When a sheet of FeBr2 (two layers, parallel, Br over Fe) is calculated with DFT (LDA), the mean density of states in a window of roughly ±0.2 eV centred on EF is 1.250 states/eV per atom, the spin polarization near the Fermi level is -100 % and the maximum local spin moment is 3.330 μ_B.
We ran DFT (LDA) on a two-dimensional structure of niobium diselenide (double layer, interlayer rotation 180°, Se at the Nb top site) and found that its mean density of states in a window of roughly ±0.2 eV centred on EF is 0.897 states/eV per atom.
We ran DFT (PBEsol) on a two-dimensional structure of niobium disulfide (double layer, interlayer rotation 180°, S at the Nb top site) and found that its mean density of states in a window of roughly ±0.2 eV centred on EF is 0.844 states/eV per atom.
We ran PBE+D3(BJ) on a two-dimensional structure of ZrSeTe (bilayer, parallel stacking, Se over Te) and found that its mean density of states in a window of roughly ±0.2 eV centred on EF is 0.251 states/eV per atom and its adhesion energy between the two layers is 0.300 J/m2.
We ran r2SCAN+D3(BJ) on a two-dimensional structure of indium(III) telluride (parallel-stacked bilayer, Te on top of Te) and found that its mean density of states in a window of roughly ±0.2 eV centred on EF is 0.322 states/eV per atom.
We ran DFT (PBE) on a sheet of TaS2 (two layers, turned 180°, S over a hollow) and found that its mean density of states in a window of roughly ±0.2 eV centred on EF is 0.738 states/eV per atom.
We ran r2SCAN+rVV10 on a two-dimensional structure of SnSTe (double layer, interlayer rotation 180°, Te at the S top site) and found that its mean density of states in a window of roughly ±0.2 eV centred on EF is 0.298 states/eV per atom and its adhesion energy between the two layers is 0.170 J/m2.
When a two-dimensional structure of CuAl2S4 (2L, θ = 180°, S atop S) is calculated with PBE+D3(BJ), the mean density of states in a window of roughly ±0.2 eV centred on EF is 0.300 states/eV per atom and the adhesion energy between the two layers is 0.538 J/m2.
When a two-dimensional structure of PtTe (parallel-stacked bilayer, Te on top of Te) is calculated with DFT (r2SCAN), the mean density of states in a window of roughly ±0.2 eV centred on EF is 0.528 states/eV per atom.
We ran rev-vdW-DF2 on a two-dimensional structure of cobalt ditelluride and found that its mean density of states in a window of roughly ±0.2 eV centred on EF is 0.609 states/eV per atom.
When a two-dimensional structure of SnSeTe is calculated with PBE+D3(BJ), the mean density of states in a window of roughly ±0.2 eV centred on EF is 0.410 states/eV per atom.
When a two-dimensional structure of GaCBr (double layer, interlayer rotation 180°, Br at the Ga top site) is calculated with PBE+D3(BJ) (remark: doubtful), the mean density of states in a window of roughly ±0.2 eV centred on EF is 0.136 states/eV per atom.
We ran LDA (VWN) on a two-dimensional structure of HfSTe (bilayer, parallel stacking, S over Hf) and found that its mean density of states in a window of roughly ±0.2 eV centred on EF is 0.337 states/eV per atom.